DFT results

AlN (P63mc) with C on 6.25% of the Al sites (3.0×10²¹ cm⁻³), periodic array of neutral dopants, at the undoped r2SCAN lattice, site symmetry m, no spin-orbit coupling by HSE06 on r2SCAN geometries (remark: not checked against measurements; other states lie between the host-like edges) → theoretical change in the gap between the host-like VBM and CBM on doping -0.188 eV, theoretical gap between occupied and unoccupied bands of the doped supercell at the sampled k-points 2.250 eV
Si nitride Si-N scission by H3PO4 (SiF3-N(SiH3)2 cluster, aqueous phase), 1 further explicit water, etchant at 1 mol/L, associative path by ωB97M-V/SMD//B3LYP-D4 (remark: this method missed its lab check; the change with temperature is unreliable; ωB97M-V's Si-N barriers are far below those from measured etch rates) → largest free energy barrier at 80 °C measured from the reactants or any preceding minimum 54.3 kJ mol⁻¹, log10 of the Eyring rate constant per bond (s⁻¹) at 80 °C and 1 M etchant 4.8, largest free energy barrier at 160 °C measured from the reactants or any preceding minimum 71.2 kJ mol⁻¹, log10 of the Eyring rate constant per bond (s⁻¹) at 160 °C and 1 M etchant 4.4
MoCl5* → MoCl4* + Cl* on Mo(321) precovered with 16.2 B/nm², cell cross-section 1.11 nm^2 by r2SCAN+rVV10//rev-vdW-DF2 (remark: the same calculation in rev-vdW-DF2 missed its lab check on clean surfaces' barriers; it may split as it lands; the search may have missed a lower arrangement of the layer) → activation energy (E_a) relative to the adsorbed reactant state 0.19 eV
geminal-silanol-terminated α-quartz SiO2(0001) (9.7 OH nm⁻²), etch step (*O)SiF3 + FNO(g) → *ONO + SiF4(g) (FNO breaking the last Si-O back bond; once the site has reacted with 1 HF), supercell cross-section 1.44 nm² by r2SCAN+rVV10 (remark: not checked against measurements; a better way to the gas may need less) → desorption energy of the gas-phase product 0.49 eV
ferroelectric orthorhombic hafnia, In_Hf, spin state with total moment 1 μB for defect charge -2 and 0 μB for defect charge -3 by HISS (remark: one charge is never the lowest (negative U); the same atoms are lower as another defect) → ΔQ (-2/-3) 5.77 amu^½ Å, largest single-atom relaxation between charge states -2 and -3 0.51 Å
Cu substituting for Si at the coincidence interface of tetragonal MoSi2(110) with β-Si3N4(0001), substituting on the most open Si site, one solute atom per 0.53 nm², matched at 3:1 surface cells, rotated by 29.9°, Si3N4 strained by 3.1% and 2.8% by r2SCAN (remark: not checked against measurements; an idealized interface, with no sites tried inside the Si3N4) → energy of the segregated solute minus that of the solute on a substitutional site in bulk MoSi2 0.22 eV
rutile GeO2 (P42/mnm) doped with Si on 4.17% of the Ge sites (1.5×10²¹ cm⁻³), neutral dopants arranged periodically, fixed undoped r2SCAN cell, without spin-orbit interaction by TASK on r2SCAN geometries (remark: not checked against measurements) → change in VBM energy due to doping, with the host atom cores as reference 0.029 eV, unfolded spectral weight of the valence band maximum 99 %, fraction of the valence band edge state on silicon 0.0 %, host-core-aligned shift of the conduction band minimum (CBM) with doping 0.032 eV, Bloch character retained by the conduction band edge 99 %, Si character of the CBM 1.0 %
(Y, Al) co-substituted perovskite BaTiO3 (4 Y on Ba sites and 4 Al on Ti sites per 8 formula units), single quasirandom supercell with P1 symmetry at zero stress, pseudocubic axes a, b, c from shortest to longest by PBEsol (remark: not checked against measurements) → lattice constant a 3.828 Å, unit-cell edge length b 3.840 Å, c-axis length 3.898 Å, volume per formula unit 57.30 Å³
N_O defect near the interface between amorphous Al2O3 and the amorphous In3GaZn2O8 beneath it, at a depth of 2.4 Å in amorphous In3GaZn2O8 from interface 1 by HSE06 (remark: one site in one model; the glass itself may hold the carrier; includes a wider rearrangement of the stack; its depth differs with its charge; this method missed its lab check) → (+5/0) charge transition level above the VBM of amorphous In3GaZn2O8 1.87 eV
amorphous In-Ga-Zn oxide (In:Ga:Zn = 1:1:4), O atom (neighbours Ga at 1.86 Å (which has 4 O), Zn at 1.95 Å (4 O), Zn at 1.95 Å (4 O)), defect-free, quenched sample 5, 1 eV broadening, energy scale calibrated to ZnO's measured peak by r2SCAN with a full core hole (remark: such values missed their lab check; a learned potential made the glass) → X-ray absorption onset E_onset at the O K edge (0.25 Mb criterion) 532.04 eV, centre of gravity of the oxygen K-edge X-ray absorption spectrum over 528–548 eV 538.48 eV, O K-edge XAS peak position (1st of 2 peaks) 534.3 eV, energy of the 2nd of 2 maxima in the oxygen K-edge X-ray absorption spectrum 536.5 eV
wet-etch step in which H3PO4 in water breaks the Hf-O bond of the HfO2 cluster model Hf(OH)3-OHf(OH)3, 6 additional explicit waters, etchant concentration 1 mol/L, via initial coordination of the entering group to the metal by ωB97M-V/SMD//B3LYP-D4 (remark: this method missed its lab check; no saddle was found, so a constrained structure stands in for it; includes the metal's uptake of water; the metal may hold too few waters; forms with a further bridge, which can be much lower, were left out) → G(TS2) − G(separated reactants) for the Hf–O bond-breaking step at 25 °C -120.6 kJ mol⁻¹
amorphous In-Zn mixed oxide with a molar In-to-Zn ratio of 1:5, Zn atom (bonded to 4 O; 2.72 Å from the defect) at an O vacancy (charge 0; the missing O was bonded to 2 In and 2 Zn; nearest metals In at 1.2 Å, Zn at 2.0 Å, In at 2.5 Å, Zn at 2.7 Å and Zn at 3.6 Å) by HSE06 on r2SCAN geometries (remark: such values missed their lab check; a learned potential made the glass) → C_Q (e²qQ/h) of ⁶⁷Zn -24.5 MHz
clean anatase TiO2(101), surface Ti atom (bonded to 5 O, and to F of the adsorbate; 0.8 Å below the adsorbate-free surface's top heavy atom; one of 2 alike) beside intact adsorbed hexafluorobutadiene, adsorbed at a surface density of 0.86 × 10¹⁴ per cm² by r2SCAN ΔSCF on r2SCAN+rVV10 geometries (remark: its lab check passed, but had no case like this; its calibration, in a metal, may not carry over; at best metastable, as a reacted form is lower; less sure, as electrons probably drifted into a level that the hole pulls down; less sure for a transition metal in a compound) → Ti 2p3/2 core-level binding energy (CLBE, from the surface's pre-adsorption vacuum level, aligned to one measured peak) 463.31 eV
aqueous oxidation of the Si-Ge bond of Si(OH)-Ge at a corner of a ten-atom cage cut from silicon and capped with H, as on a (111) face, with Si elsewhere (a cluster model of SiGe) by H2O2, extra explicit H2O: 3, etchant: 1 mol/L, reaction type: multistep oxidation by ωB97M-V/C-PCM//B3LYP-D4 (remark: this method missed its lab check; ωB97M-V's barriers for Ge and SiGe are far above those from measured etch rates) → largest free energy barrier at 25 °C measured from the reactants or any preceding minimum 89.9 kJ mol⁻¹, log10 of the Eyring rate constant per bond (s⁻¹) at 25 °C and 1 M etchant -3.0
β-Si3N4(0001) with 6.0 Si-H and 6.0 NH per nm², one impact of a neutral 25 eV Ar atom, incident along the normal, aimed at a point 0.1 Å from the highest Si atom, on a line that passes 0.90 Å from H 1.0 Å above the top and 0.10 Å from Si 0.1 Å below the top, slab at 0 K, depths below the host's highest atom, negative above it by r2SCAN molecular dynamics (remark: one trajectory, not a mean) → instantaneous separation r between the projectile and its nearest neighbour at 55.2 fs 1.97 Å, instantaneous separation r between the projectile and its nearest neighbour at 72.6 fs 2.50 Å, instantaneous separation r between the projectile and its nearest neighbour at 89.8 fs 3.09 Å
amorphous Ga-Zn mixed oxide with a molar Ga-to-Zn ratio of 1:1, Ga atom (bonded to 4 O; 3.35 Å from the defect) at an O vacancy holding two H (charge 0; as two H on metals; the missing O was bonded to 2 Ga and 1 Zn; nearest metals Ga at 1.8 Å, Zn at 2.0 Å, Zn at 3.0 Å, Zn at 3.1 Å and Ga at 3.2 Å) by r2SCAN (remark: such values missed their lab check; a learned potential made the glass; includes a lasting rearrangement of the glass) → ⁷¹Ga quadrupole coupling constant (C_Q) -18.1 MHz, EFG asymmetry parameter η 0.84
gaseous InCl2(hfac), name: dichloro(hexafluoroacetylacetonato)indium by ωB97M-V without VV10//ωB97X-D3(BJ) (remark: not checked against measurements) → α_iso (static, electronic) 19.8 Å³
gas-phase protolysis Pt(CH3)2CpF + HF → Pt(CH3)CpF2 + CH4 by transition-state theory with Eckart tunneling on ωB97M-V//ωB97X-D3(BJ) (remark: this method missed its lab check on rates; part of the path wasn't followed, so the barrier may be higher) → log10 rate constant (cm3 molecule-1 s-1, 100 °C, high-P limit) -34.7, log10 rate constant (cm3 molecule-1 s-1, 200 °C, high-P limit) -30.1, log10 rate constant (cm3 molecule-1 s-1, 300 °C, high-P limit) -27.0, log10 rate constant (cm3 molecule-1 s-1, 400 °C, high-P limit) -24.9
bare Al(111), C atom (bonded to H, O and 2 C) of intact adsorbed iPrOH, coverage 0.91 per nm² by RPBE ΔSCF on r2SCAN+rVV10 geometries (remark: its lab check passed, but had no case like this; the hole is probably overscreened in this small cell) → C 1s BE (vs. E_F, one-point calibration to experiment) 287.33 eV
reaction 2 Ni(s) + O2(g) → 2 NiO(s) by rev-vdW-DF2 (remark: not checked against measurements) → reaction energy from total electronic energies -2.99 eV, reaction free energy at 200 °C with each gas at 1 bar -2.14 eV, reaction free energy at 300 °C with each gas at 1 bar -1.96 eV, reaction free energy at 400 °C with each gas at 1 bar -1.79 eV
α-Ga2O3 in space group R-3c with Ge on 1.56% of its Ga sites, N(Ge) = 6.5×10²⁰ cm⁻³, neutral dopants arranged periodically, fixed undoped r2SCAN cell, without spin-orbit interaction by r2SCAN (remark: not checked against measurements) → E_F relative to the CB edge (undoped host, rigid bands, equal number of added electrons) 0.883 eV, Fermi-level density of states N(E_F) for the same number of electrons in rigid host bands 1.3e+21 per eV per cm³
cubic yttria, N_O–V_O center, spin-1/2 center with charge 0 and roughly C1 symmetry by PBEsol on HSE06 geometries → net unpaired spin on all nitrogen atoms combined 0.03 electrons, net unpaired spin on all oxygen atoms combined 0.25 electrons, net unpaired spin on all yttrium atoms combined 0.72 electrons
4H-silicon carbide, B_C–F_i center, 4H polytype, charge -1, spin 1/2, on the quasi-cubic site of C, about Cs symmetry, nucleus: Si with 1 F at 1.88 Å, 3 C at 1.88 to 1.94 Å and 1 B at 2.03 Å, 2.03 Å from the atom with the most spin, mean of 2 alike by r2SCAN on HSE06 geometries (remark: this charge is never the stable one; the isotropic part lacks core polarization) → ²⁹Si isotropic hyperfine coupling constant -61.5 MHz, anisotropic part b of the silicon-29 hyperfine interaction (where A∥ = a + 2b) -11.8 MHz
Mo–N bond scission by HCl(aq) in the MoO2(OH)-NHMoO2OH cluster model of an oxidized Mo nitride surface, 3 extra explicit H2O, [preassociated etchant] = 1 M, via initial coordination of the entering group to the metal by LC-ωPBE-D3(BJ)/SMD//B3LYP-D4 (remark: this method missed its lab check; the metal has fewer neighbors than in many solids, so may react far more easily than its film; the metal may hold too few waters; ωB97M-V's barriers on metals are below measured ones; forms with a further bridge, which can be much lower, were left out) → largest free energy barrier at 25 °C measured from the reactants or any preceding minimum 26.1 kJ mol⁻¹, per-bond log10 TST rate (rate in s⁻¹) for 1 M preassociated etchant at T = 25 °C 8.2